Computed values

| crystal | space group | theory | remark | ΔE_mix vs. I4/mcm TlInSe2 and I4/mcm TlGaSe2 [meV/atom] |
|---|---|---|---|---|
| Tl2InGaSe4 | I-42m | rev-vdW-DF2 | doubtful: it includes the strain energy of another functional's geometry | 1.188 |